Calculated properties

GaN in the NaCl (B1) structure containing 12.5% zinc and 12.5% hafnium on the metal sites, fully relaxed Ga₃₆Zn₆Hf₆N₄₈ supercell, one special quasi-random structure
functional: DFT (LDA)
remark: not checked against measurements
lattice constant a: 4.249 Å

Si vacancy on Ni/Si-terminated fluorite NiSi2(110), ideal bulk termination
functional: RPBE
remark: the same calculation in r2SCAN missed its lab check on pure metals' adatoms; this ideal face wouldn't be stable in equilibrium
migration energy along [1̄10]: 0.92 eV
migration barrier across [1̄10]: 1.11 eV

CuAu-I ordered InGaAs₂, indium-on-arsenic antisite, In and Ga in alternate (001) planes (the real alloy is mostly random), charge 0, atom: In with 2 Ga at 2.53 Å and 2 In at 2.86 Å, part of the defect
functional: DFT (r2SCAN)
QTAIM atomic charge of In in the ground state: 0.04 e
Δq_Bader(In) relative to the pristine bulk: -0.67 e

Si2N2O (Cmc21), B on Si's site, charge 0, spin 1/2, about C1 symmetry, nucleus: O with 2 Si at 1.62 to 1.64 Å, 2.77 Å from the atom with the most spin
functional: r²SCAN on HSE06 geometries
eQV_zz/h at the ¹⁷O nucleus: -5.26 MHz
net spin within the atom's Voronoi cell: 0.023 electrons